First-principles data

Within r2SCAN+SOC, Cu4Si6Zr3 (space group I4/mmm) (at the r2SCAN equilibrium geometry) is found to have a ballistic conductance per unit area across the (001) plane of 0.169 ×10¹⁵ S/m², a ballistic conductance per unit area across the (100) plane of 0.364 ×10¹⁵ S/m², a ballistic conductance per unit area across the (110) plane of 0.338 ×10¹⁵ S/m², a ballistic conductance per unit area across the (101) plane of 0.363 ×10¹⁵ S/m² and a ballistic conductance per unit area across the (111) plane of 0.338 ×10¹⁵ S/m². Within LAK, C15 Mo2Zr (space group Fd-3m) (at the r2SCAN equilibrium geometry) is found to have a ballistic conductance per unit area across the (001) plane of 0.607 ×10¹⁵ S/m², a ballistic conductance per unit area across the (110) plane of 0.614 ×10¹⁵ S/m² and a ballistic conductance per unit area across the (111) plane of 0.600 ×10¹⁵ S/m².